Computed values

According to r²SCAN, monoclinic CsGaSe2 (space group #15) has a volume of 35.0 Å³ per atom. According to r2SCAN+D4, triclinic (C3H7N)(C2N2S4) (space group #1) has a volume of 13.6 Å³ per atom.